DFT results

We ran PBEsol on the polar Pca2₁ phase of HfO2 with 6.25 cat.% Si and 6.25 cat.% Ce (zero stress, single Hf28Si2Ce2O64 SQS, single domain, axis 1 ∥ long axis, axis 3 ∥ P (fluorite reference)) (remark: not checked against measurements) and found that its elastic constant C11 is 291 GPa, its elastic constant C22 is 331 GPa, its elastic constant C33 is 340 GPa, its elastic constant C23 is 109 GPa, its elastic constant C13 is 95 GPa and its elastic constant C12 is 111 GPa. We ran r2SCAN on polar orthorhombic (Pca21) ZrO2 with Y on 6.25% of the cation sites and compensating vacancies on 1.56% of the O sites (zero stress, single Zr30Y2O63 SQS, single domain, axis 1 ∥ long axis, axis 3 ∥ P (fluorite reference)) (remark: not checked against measurements) and found that its elastic constant C11 is 337 GPa, its elastic constant C22 is 373 GPa, its elastic constant C33 is 372 GPa, its elastic constant C23 is 125 GPa, its elastic constant C13 is 104 GPa and its elastic constant C12 is 134 GPa. When polar orthorhombic (Pca21) ZrO2 with Ca on 3.12% of the cation sites and compensating vacancies on 1.56% of the O sites ((111) film, -2% biaxial strain, Zr31CaO63 SQS cell, single domain, axis 1 = long axis, axis 3 ∥ P (fluorite reference)) is calculated with LDA (remark: not checked against measurements), the elastic constant C11 is 418 GPa, the elastic constant C22 is 389 GPa, the elastic constant C33 is 363 GPa, the elastic constant C23 is 134 GPa, the elastic constant C13 is 150 GPa and the elastic constant C12 is 187 GPa. We ran PBEsol on polar orthorhombic (Pca21) Hf0.5Zr0.5O2 with Ti on 6.25% of the cation sites ((001) film at -2% biaxial strain, one quasi-random Hf15Zr15Ti2O64 cell, single domain, axis 1 the long one and 3 along the polarization as counted from fluorite) (remark: not checked against measurements) and found that its elastic constant C11 is 439 GPa, its elastic constant C22 is 391 GPa, its elastic constant C33 is 403 GPa, its elastic constant C23 is 147 GPa, its elastic constant C13 is 136 GPa and its elastic constant C12 is 192 GPa. When wz-AlN with a cation-site La concentration of 33.3% (stress-free, Al32La16N48 SQS supercell, one configuration, monodomain) is calculated with r2SCAN (remark: not checked against measurements), the elastic constant C11 is 200 GPa, the elastic constant C12 is 111 GPa, the elastic constant C13 is 100 GPa, the elastic constant C33 is 234 GPa and the elastic constant C44 is 44 GPa. We ran HSE06 on Pca2_1 ZrO2:Mo with 6.25% Mo and 3.12% charge-compensating vacancies, both on the cation sublattice (zero stress, single Zr29Mo2O64 SQS, single domain, axis 1 ∥ long axis, axis 3 ∥ P (fluorite reference)) (remark: not checked against measurements) and found that its elastic constant C11 is 237 GPa, its elastic constant C22 is 323 GPa, its elastic constant C33 is 323 GPa, its elastic constant C23 is 96 GPa, its elastic constant C13 is 52 GPa and its elastic constant C12 is 78 GPa. We ran r2SCAN+rVV10 on wurtzite Al0.67Sc0.33N with Ca on 2.08% of the cation sites and Hf on 2.08% of the cation sites (stress-free, one quasi-random Al30Sc16HfCaN48 cell, single domain) (remark: not checked against measurements) and found that its elastic constant C11 is 301 GPa, its elastic constant C12 is 150 GPa, its elastic constant C13 is 134 GPa, its elastic constant C33 is 198 GPa and its elastic constant C44 is 101 GPa. When wurtzite AlN with La on 16.7% of the cation sites ((0001) film at -3% biaxial strain, one quasi-random Al40La8N48 cell, single domain) is calculated with r2SCAN (remark: not checked against measurements), the elastic constant C11 is 316 GPa, the elastic constant C12 is 165 GPa, the elastic constant C13 is 111 GPa, the elastic constant C33 is 350 GPa and the elastic constant C44 is 71 GPa. We ran r2SCAN on polar orthorhombic (Pca21) HfO2 with Sr on 3.12% of the cation sites and compensating vacancies on 1.56% of the O sites ((111) film, +2% biaxial strain, Hf31SrO63 SQS cell, single domain, axis 1 = long axis, axis 3 ∥ P (fluorite reference)) (remark: not checked against measurements) and found that its elastic constant C11 is 259 GPa, its elastic constant C22 is 368 GPa, its elastic constant C33 is 369 GPa, its elastic constant C23 is 108 GPa, its elastic constant C13 is 63 GPa and its elastic constant C12 is 92 GPa. When wurtzite AlN with Be on 2.08% of the cation sites and O on 2.08% of the anion sites (stress-free, one quasi-random Al47BeN47O cell, single domain) is calculated with PBEsol (remark: not checked against measurements), the elastic constant C11 is 371 GPa, the elastic constant C12 is 133 GPa, the elastic constant C13 is 105 GPa, the elastic constant C33 is 351 GPa and the elastic constant C44 is 110 GPa. When the polar Pca2₁ phase of Hf0.5Zr0.5O2 with 6.25 cat.% Ce ((001) film, 0% biaxial strain, Hf15Zr15Ce2O64 SQS cell, single domain, axis 1 = long axis, axis 3 ∥ P (fluorite reference)) is calculated with r2SCAN+rVV10 (remark: not checked against measurements), the elastic constant C11 is 378 GPa, the elastic constant C22 is 394 GPa, the elastic constant C33 is 383 GPa, the elastic constant C23 is 132 GPa, the elastic constant C13 is 116 GPa and the elastic constant C12 is 151 GPa. We ran HSE06 on polar orthorhombic (space group No. 29) HfO2 with La on 6.25% of cation sites, compensating V_O on 1.56% and uncompensated V_O on 1.56% of O sites (zero stress, single Hf30La2O62 SQS, single domain, axis 1 ∥ long axis, axis 3 ∥ P (fluorite reference)) (remark: not checked against measurements) and found that its elastic constant C11 is 336 GPa, its elastic constant C22 is 380 GPa, its elastic constant C33 is 377 GPa, its elastic constant C23 is 123 GPa, its elastic constant C13 is 97 GPa and its elastic constant C12 is 128 GPa. When hexagonal wurtzite AlN having Zn on 6.25% of its cation sites and compensating vacancies on 2.08% of its N sites (stress-free, Al45Zn3N47 SQS supercell, one configuration, monodomain) is calculated with HSE06 (remark: not checked against measurements), the elastic constant C11 is 373 GPa, the elastic constant C12 is 135 GPa, the elastic constant C13 is 107 GPa, the elastic constant C33 is 349 GPa and the elastic constant C44 is 111 GPa. When wz-GaN with a cation-site In concentration of 4.17% (stress-free, Ga46In2N48 SQS supercell, one configuration, monodomain) is calculated with PBEsol (remark: not checked against measurements), the elastic constant C11 is 336 GPa, the elastic constant C12 is 127 GPa, the elastic constant C13 is 93 GPa, the elastic constant C33 is 372 GPa and the elastic constant C44 is 89 GPa. When wz-GaN with a cation-site Sb concentration of 16.7% (stress-free, Ga40Sb8N48 SQS supercell, one configuration, monodomain) is calculated with PBEsol (remark: not checked against measurements; the gap is narrow, which makes responses unsure), the elastic constant C11 is 275 GPa, the elastic constant C12 is 104 GPa, the elastic constant C13 is 92 GPa, the elastic constant C33 is 287 GPa and the elastic constant C44 is 74 GPa. When polar orthorhombic (Pca21) Hf0.5Zr0.5O2 with Al on 6.25% of the cation sites and compensating vacancies on 1.56% of the O sites ((001) film, -2% biaxial strain, Hf15Zr15Al2O63 SQS cell, single domain, axis 1 = long axis, axis 3 ∥ P (fluorite reference)) is calculated with r2SCAN (remark: not checked against measurements), the elastic constant C11 is 390 GPa, the elastic constant C22 is 408 GPa, the elastic constant C33 is 425 GPa, the elastic constant C23 is 151 GPa, the elastic constant C13 is 112 GPa and the elastic constant C12 is 176 GPa.